NbSnS2Se2 in P-6m2 / PBE+D3(BJ) / ΔHf: -0.55 eV atom⁻¹
Hg2SSe in R-3m / LDA / ΔHf: -0.30 eV atom⁻¹
In2Cu2Se3S in C2 / PBE / ΔHf: -0.45 eV atom⁻¹
SbVTe4 in P-6m2 / PBE+D3(BJ) / ΔHf: -0.07 eV atom⁻¹
NaSbSeTe in R3m / r2SCAN (remark: doubtful: it includes the strain energy of another functional's geometry) / ΔHf: -0.62 eV atom⁻¹
TiSrO3 in R3m / AM05 / ΔHf: -3.30 eV atom⁻¹ [experimental value: TiSrO3 (Pm-3m): formation enthalpy = -400.9 kcal/mol, or -3.477 eV/atom (298 K)]
Mg5S4Se in R3m / PET-MAD-S 1.6 (machine-learned potential) / ΔHf: -1.63 eV atom⁻¹
Zr2PbSnO6 in Pmm2 / r²SCAN+rVV10 / ΔHf: -2.71 eV atom⁻¹
SnTi2Ba3O9 in Amm2 / r²SCAN+rVV10 (remark: doubtful: it includes the strain energy of another functional's geometry) / ΔHf: -3.21 eV atom⁻¹
FeRuBi2O6 in R3 / PBEsol (remark: not the ground state) / ΔHf: -1.11 eV atom⁻¹
TaMn2Na3O6 in Fddd / PBE+U / ΔHf: -2.41 eV atom⁻¹
WVNb3C5 in R3m / r2SCAN / ΔHf: -0.47 eV atom⁻¹
Fe6PtNi in P4/mmm / SevenNet-0 (machine-learned potential) (remark: doubtful: it relaxed to a cell whose proportions differ from the given one's by over 8%) / ΔHf: -0.09 eV atom⁻¹
ZnSiN2 in R3m / PBE+D4 / ΔHf: -0.63 eV atom⁻¹
MgAu3 in Pm-3m / PET-OMat-S (machine-learned potential) / ΔHf: -0.41 eV atom⁻¹
Pb2TeS in R-3m / PBE / ΔHf: -0.45 eV atom⁻¹
GaIn2N3 in Imm2 / PET-MAD-S 1.6 (machine-learned potential) / ΔHf: -0.27 eV atom⁻¹
MgGa2S4 in Cccm / PET-OMat-S (machine-learned potential) / ΔHf: -0.76 eV atom⁻¹
BaPbTiSnO6 in P42/mmc / RPBE (remark: doubtful: it includes the strain energy of another functional's geometry) / ΔHf: -2.05 eV atom⁻¹
Nb5P6 in P6_3/mcm / PBEsol / ΔHf: -0.75 eV atom⁻¹
Pt2SnS6 in P-3m1 / PBE+D3(BJ) / ΔHf: -0.48 eV atom⁻¹
Pb4S3Se in Imm2 / PBE (remark: doubtful: it includes the strain energy of another functional's geometry) / ΔHf: -0.51 eV atom⁻¹
TiZrPb2O6 in Amm2 / SevenNet-l3i5 (machine-learned potential) / ΔHf: -2.37 eV atom⁻¹
NbRh in P4/mmm / r2SCAN / ΔHf: -0.46 eV atom⁻¹